The neutral Rh vacancy (next to 12 Rh) in InRh7 (Fm-3m, No. 225) (32-atom supercell, In-rich conditions) was studied in r²SCAN, where its formation energy equals 2.37 eV.

Within PBEsol, a (100) surface slab of Ga2HfMo2 (thickness ≈ 10 Å, indices referred to the ordered cell, Al substituted for the outermost Ga) is found to have a mean distance to the nearest neighbour of 2.563 Å, a height between the outermost atoms of 8.983 Å and a distance from a replaced site to the nearest atom of the rest of the film of 2.492 Å.

A Na dopant on a Ti site in gamma-titanium aluminide (P4/mmm, No. 123) (1 in every 16 substituted) was studied in HSE06, where its substitution energy equals 2.29 eV.

LiO6Pb2Sc (R3, No. 146) was studied in PBE0, where its calculated gap between filled and empty levels equals 3.064 eV.